At the DFT-r2SCAN level, Ag1 La2 Sc1 in Imm2 shows a La 5d projected DOS at the Fermi level (states/eV per La atom) of 1.25, a La 4f projected DOS at the Fermi level (states/eV per La atom) of 0.14, a Sc 3d projected DOS at the Fermi level (states/eV per Sc atom) of 1.34 and an Ag 4d projected DOS at the Fermi level (states/eV per Ag atom) of 0.092.